Computed values

## SiC (F-43m), Nb on Si's site at the Si core of the Lomer edge dislocation, Burgers vector 1/2⟨110⟩, line along ⟨110⟩, glide plane (001), core structure: 5/7 ring, one defect per 12.3 Å of line
HSE06 on r²SCAN geometries results
remark: the same calculation in r2SCAN missed its lab check in Si; the crystal between the cell's cores is strongly sheared
dislocation binding energy of the defect with charge +1, positive if attractive: 1.47 eV

## elemental silicon (No. 227), V interstitial at the perfect 60° dislocation, Burgers vector 1/2⟨110⟩, line along ⟨110⟩, glide plane (111), core structure: glide set, with a 5/7 ring and its core atoms paired along the line, one defect per 15.4 Å of line
r²SCAN results
remark: this method missed its lab check; the clean dislocation would itself be charged
dislocation binding energy of the defect with charge +1, positive if attractive: 0.47 eV

## InP (F-43m), N on P's site at the In core of the 30° Shockley partial, Burgers vector 1/6⟨112⟩, line along ⟨110⟩, glide plane (111), core structure: glide set, with its core atoms paired along the line, one defect per 16.7 Å of line
HSE06 on r²SCAN geometries results
remark: the same calculation in r2SCAN missed its lab check in Si
defect–dislocation interaction energy, attraction counted as positive, Fermi energy 0.83 eV above the valence band edge: 0.39 eV
defect–dislocation interaction energy, attraction counted as positive, Fermi energy 1.33 eV above the valence band edge: 0.38 eV

## AlN (P63mc), H on N's site at the threading mixed (a+c) dislocation, Burgers vector 1/3⟨11-23⟩, line along [0001], glide plane (1-100), lowest core structure found, one defect per 10.0 Å of line
dielectric-dependent r²SCAN hybrid on r²SCAN geometries results
remark: the same calculation in r2SCAN missed its lab check in Si; the core shifts or is rebuilt, so it depends on the defects' spacing; may not be converged with the cell's size
dislocation binding energy of the defect with charge +2, positive if attractive: 3.60 eV

## gallium monoarsenide (No. 216), Cu interstitial at the Ga-core Lomer dislocation, Burgers vector 1/2⟨110⟩, line along ⟨110⟩, glide plane (001), core structure: 5/7 ring, one defect per 16.0 Å of line
r²SCAN results
remark: this method missed its lab check in Si; the clean dislocation would itself be charged; includes the potential of a charged line, which depends on the cell; the crystal between the cell's cores is strongly sheared
dislocation binding energy of the defect with charge +1, positive if attractive: 0.88 eV

## gallium mononitride (No. 186), Ca_Ga at an a-type edge threading dislocation, Burgers vector 1/3⟨11-20⟩, line along [0001], glide plane (1-100), core structure: 8 ring, one defect per 10.4 Å of line
r²SCAN results
remark: this method missed its lab check in Si; the clean core has a lower form, which was corrected for; the core shifts or is rebuilt, so it depends on the defects' spacing
dislocation binding energy of the defect with charge -1, positive if attractive: 3.01 eV
dislocation binding energy of the defect with charge 0, positive if attractive: 3.57 eV